DFT results

Compound & Case & Theory & Remark & Binding energy to the surface (negative if bound) [eV] \\
\hline
SiH$_4$ adsorbed on Mo(321) with an Cl precoverage of 7.2 nm⁻² & slab cell with a surface area of 1.11 nm² & optB88-vdW//rev-vdW-DF2 & the same calculation in rev-vdW-DF2 missed its lab check on clean surfaces; an adsorbed state may be short-lived; it may split as it lands & -0.68 \\